{"formula": "TiO₂:In (rutile, 2 In_Ti + 1 V_O in 16 f.u.)", "case": "most stable configuration found, fully relaxed cell, P1 symmetry, parent rutile axes a ≤ b, monodomain response at 0 K and fixed strain", "xc": "DFT-PBEsol", "remark": "the same calculation in r2SCAN+rVV10 missed its lab check; the rutile cell can't hold a distortion that may lower it; undoped rutile TiO2 comes out much too soft", "lowest principal static permittivity": 32.9, "middle principal static permittivity": 85.3, "highest principal static permittivity": 163}
{"formula": "the gas-phase ligand exchange Si(CH3)4 + GeH4 → SiH(CH3)3 + GeH3CH3", "xc": "CCSD(T)//ωB97X-D3(BJ)", "remark": "not checked against measurements; its basis overbinds saddles with such heavy atoms, so the barrier is probably too low", "activation enthalpy at 298 K (from separated reactants, singlet path) [kJ/mol]": 341.2}
{"formula": "TaC", "sg": "Fm3̄m", "case": "interstitial magnesium (Mgᵢ) diffusion", "xc": "DFT-r2SCAN", "Bader charge of Mg (in the lowest state) [e]": 1.55, "magnetic moment of Mg (in the lowest state) [μB]": 0, "relaxation volume (in the lowest state) [Å³]": 18.9, "shortest Mg-C distance (in the lowest state) [Å]": 1.99, "shortest Mg-Ta distance (in the lowest state) [Å]": 2.34}
{"formula": "bare amorphous Al2O3", "case": "ligand transfer O* + TiF4 → O-TiF3* + F*, which hands F to a top Al atom (originally bonded to 3 O), 1.11 nm² cell", "xc": "ωB97M-V//r2SCAN+rVV10", "remark": "not checked against measurements; includes a rearrangement of the surface; one patch of a glass that a learned potential made", "reaction energy (from the separated reactants to the product) [eV]": -2.72}